DFT results

HSE run on Si vacancy with added H near the interface of nitrided SiO2 on 4H-SiC(11-20), 2.2 Å into the 4H-SiC from interface 1 (remark: one site in one model; a broken-symmetry spin state; not checked against measurements) finished: binding energy (positive if bound) relative to a free H atom (charge -1 before and after) = 4.48 eV
r²SCAN run on a Ga vacancy with added H near the interface of amorphous HfO2 on amorphous InGaZnO4, 1.0 Å into the amorphous InGaZnO4 from interface 1 (remark: one site in one model; includes a wider rearrangement of the stack; an unsure charge correction; a broken-symmetry spin state; not checked against measurements) finished: binding energy (positive if bound) relative to a free H atom (charge +4 before and after) = 4.83 eV, binding energy (positive if bound) relative to a free H atom (Fermi level at the VBM of amorphous InGaZnO4) = 4.83 eV
r²SCAN run on Zn_In-H complex near the a-HfO2/a-In2O3 interface, 3.1 Å into the amorphous In2O3 from interface 1 (remark: one site in one model; its depth differs with its charge; not checked against measurements) finished: binding energy (positive if bound) relative to a free H atom (Fermi level at the CBM of amorphous In2O3) = 4.59 eV
HISS run on N on O's site with added H near the interface of amorphous SiO2 on amorphous InGaZnO4 (model 2), 3.5 Å into the amorphous InGaZnO4 from interface 2 (remark: one site in one model; not checked against measurements) finished: binding energy (positive if bound) relative to a free H atom (charge 0 before and after) = 4.53 eV, binding energy (positive if bound) relative to a free H atom (Fermi level at the CBM of amorphous InGaZnO4) = 3.22 eV
HISS run on an O vacancy with added H near the interface of orthorhombic Hf0.5Zr0.5O2(100) on amorphous SiO2, 1.9 Å into the amorphous SiO2 from interface 1 (remark: one site in one model; not checked against measurements) finished: binding energy (positive if bound) relative to a free H atom (charge 0 before and after) = 0.52 eV, binding energy (positive if bound) relative to a free H atom (Fermi level at the CBM of orthorhombic Hf0.5Zr0.5O2) = 3.78 eV
HISS run on Si on Ga's site with added H near the interface of Si3N4 on the polar faces of GaN, 3.3 Å into the GaN from interface 1, the Ga face, (0001), of GaN against Si3N4 (remark: one site in one model; the passivant doesn't stay bonded at the defect; not checked against measurements) finished: binding energy (positive if bound) relative to a free H atom (Fermi level at the VBM of GaN) = 3.85 eV, binding energy (positive if bound) relative to a free H atom (Fermi level at mid-gap of GaN) = 1.82 eV
r²SCAN run on V_O–H pair near the Al2O3/GaN(0001) heterointerface, 2.7 Å into the amorphous Al2O3 from interface 1, the Ga face, (0001), of GaN against Al2O3 (remark: one site in one model; includes a wider rearrangement of the stack; a lower structure may be missing; the passivant doesn't stay bonded at the defect; its depth differs with its charge; not checked against measurements) finished: binding energy (positive if bound) relative to a free H atom (Fermi level at the VBM of GaN) = 2.87 eV, binding energy (positive if bound) relative to a free H atom (Fermi level at mid-gap of GaN) = 1.69 eV